DFT results

formula; system; theory; remark; initial-state N 1s core-level binding energy shift relative to the pristine crystal for an atom 4.0 Å from the defect center (higher value of 2 inequivalent site types at that distance) [eV]
beta-Si3N4; O–Si defect pair (O_N–Si_N), charge state -2, at the N site coordinated by 3 Si at 1.73–1.74 Å; DFT (r2SCAN); such values missed their lab check; -0.85